Simulation summary

Within rev-vdW-DF2, Ni<sub>2</sub>ScBaSi<sub>2</sub> [P4mm, tetragonal] is found to have a calculated band-gap energy of 0.00 eV.
Within r²SCAN-L, TiMnCoSn [F-43m] (+3% biaxial strain in the (001) plane) is found to have a volume of 14.4 Å3/atom.
L12 titanium trialuminide (+1% equibiaxial strain in (001), other strain components zero) was studied in HSE03 (remark: without LO-TO splitting), where its highest phonon wavenumber at q = 0 (without LO–TO splitting) equals 342 cm^-1.
Within rMGGAC, SnMgK<sub>2</sub>Se<sub>4</sub> [I-4, tetragonal] is found to have a CBM effective mass of 0.48 m0.
VW<sub>2</sub>B<sub>4</sub> [Immm, orthorhombic] was studied in DFT (PBEsol) (remark: without LO-TO splitting), where its highest phonon wavenumber at q = 0 (without LO–TO splitting) equals 921 cm^-1.
Sr6ZrO8 [Fm-3m] (+4.5% uniaxial strain along [111], other dimensions held) was studied in HSE06 hybrid DFT, where its calculated band-gap energy equals 4.96 eV.
PbSnO3 [R-3] was studied in r2SCAN meta-GGA, where its length of lattice vector a equals 5.431 Å, its crystal density equals 7.131 g/cc, its avg. NN distance r<sub>NN</sub> equals 2.106 Å, its shortest Sn nearest-neighbour distance equals 2.068 Å and its maximum first-shell bond length around tin equals 2.071 Å. In the lab, PbSnO3 (phase not stated) shows a density of 8.1 g/cm³.
ordered AlAs<sub>0.5</sub>Sb<sub>0.5</sub> [R3m, rhombohedral] was studied in MVS, where its CBM effective mass equals 0.33 m0.